* PtTeS/W0.75Mo0.25Se2 bilayer: r2SCAN+rVV10 with HSE06 band edges (remark: unreliable, as it has next to no gap) conduction band offset E_c(PtTeS) − E_c(W0.75Mo0.25Se2) -1.50 eV
* R-3m Sb2Te3(0001) on Pnnm OsSb2(010): r2SCAN+rVV10 with HSE06 band edges valence band offset E_v(Sb2Te3) − E_v(OsSb2) 0.609 eV, conduction band offset E_c(Sb2Te3) − E_c(OsSb2) -0.0638 eV
* hexagonal tungsten mononitride (0001) on cubic sodium telluride (111), coincidence cell 2: r2SCAN+rVV10 (remark: this method failed a lab check: work of separation) ideal work of separation 1.02 J m-2
* ruthenium(0001)–N-terminated molybdenum mononitride (11−20) interface: r2SCAN+rVV10 ideal work of separation 3.29 J m-2, effective work of adhesion min(W_sep, 2γ_metal) 3.29 J m-2, contact angle θ 89.1 °, interface distance d_int 0.862 Å
* In0.125Ga0.875As0.125Sb0.875/In0.4375Al0.5625Sb on GaSb(001): HSE06 + SOC conduction band offset E_c(In0.4375Al0.5625Sb) − E_c(In0.125Ga0.875As0.125Sb0.875) 0.641 eV, valence band offset E_v(In0.125Ga0.875As0.125Sb0.875) − E_v(In0.4375Al0.5625Sb) 0.0928 eV, computed bandgap of In0.125Ga0.875As0.125Sb0.875 0.404 eV, computed bandgap of In0.4375Al0.5625Sb 1.14 eV
* Ta4MgN3 (space group P-1): r2SCAN work of adhesion to the (10−10) face of GaN calculated with the r²SCAN meta-GGA 2.02 J m-2, wetting ratio on GaN(10−10) (r2SCAN) 0.46
* rhombohedral Bi2GeTe4(0001) with a cubic zinc sulfide (110) overlayer: r2SCAN+rVV10 with HSE06 band edges valence band offset E_v(ZnS) − E_v(Bi2GeTe4) -1.34 eV, conduction band offset E_c(ZnS) − E_c(Bi2GeTe4) 1.72 eV
* cubic titanium carbide (100) on rhombohedral antimony(0001): r2SCAN+rVV10 ideal work of separation 0.673 J m-2, shortest interfacial contact distance 2.24 Å, Φ(TiC) − Φ(Sb) 0.381 eV
* Fm-3m Ir(111) on I-42m NiSi3P4(102): r2SCAN+rVV10 shortest interfacial contact distance 2.28 Å, interface dipole barrier 0.624 eV
* CuNb2Si2 (space group Immm): r2SCAN volume per atom 14.5 A^3/atom
* TaC on BeTe(001): r2SCAN interface energy 1.40 J m-2
* antimony/zinc telluride (001) interface: r2SCAN with HSE06 band edges (remark: this method failed a lab check: a barrier's change between two contacts on one III–V crystal; this method failed a lab check: a barrier's change between two nitrides or other such compounds on Si or Ge) barrier height Φ_Bn 1.56 eV, barrier height Φ_Bp 0.402 eV
* nickel on an a-HfO2 substrate: r2SCAN (remark: a learned potential made the glass; this method failed a lab check: effective work function on HfO₂) effective work function (EWF) 4.21 eV
* tetragonal krypton difluoride (112) on tetragonal tin(IV) fluoride (001): r2SCAN+rVV10 ideal work of separation 0.181 J m-2, shortest interfacial contact distance 2.65 Å, interface dipole barrier -0.519 eV
* Re(0001) on In2O3(110) (bixbyite structure): r2SCAN+rVV10 (remark: this method failed a lab check: a work of adhesion's change between two substrates) ideal work of separation 2.25 J m-2, effective work of adhesion min(W_sep, 2γ_metal) 2.25 J m-2, contact angle θ 107 °
* Hf9ZnSn2 (space group P4/mmm): r2SCAN elastic shear modulus 61 GPa, modulus of elasticity 155 GPa
* Ta2Zr2SiB6 (space group P-6m2): r2SCAN magnetic moment 0.00 μB per atom
* LaYO3/BiLuO3 on LaYO3(001): a dielectric-dependent hybrid + SOC valence band offset E_v(LaYO3) − E_v(BiLuO3) -0.817 eV, computed bandgap of LaYO3 6.86 eV, computed bandgap of BiLuO3 3.57 eV
* cubic barium stannate (100) with an orthorhombic disilicon dinitride oxide (010) overlayer: r2SCAN+rVV10 with HSE06 band edges valence band offset E_v(Si2N2O) − E_v(BaSnO3) 0.822 eV, conduction band offset E_c(Si2N2O) − E_c(BaSnO3) 4.89 eV
* Sn3Zn8PbO16 (space group P2), (110)-oriented surface: r2SCAN surface energy per unit area 1.16 J m-2
* cubic lead sulfide (100) with a tetragonal magnesium fluoride (100) overlayer: r2SCAN+rVV10 with HSE06 band edges valence band offset E_v(MgF2) − E_v(PbS) -7.10 eV, conduction band offset E_c(MgF2) − E_c(PbS) 2.09 eV
* P42/mnm SnO2(100) on P-3m1 SnS2(0001): r2SCAN+rVV10 ideal work of separation 0.303 J m-2, shortest interfacial contact distance 3.02 Å, interface dipole barrier 0.329 eV
* orthorhombic copper diselenide (001) on orthorhombic AlGaN2(010) [wurtzite (10-10)]: r2SCAN+rVV10 (remark: this method failed a lab check: work of separation) ideal work of separation 1.08 J m-2
* MoSSe on ZrS2: r2SCAN+rVV10 with HSE06 band edges conduction band offset E_c(MoSSe) − E_c(ZrS2) 1.33 eV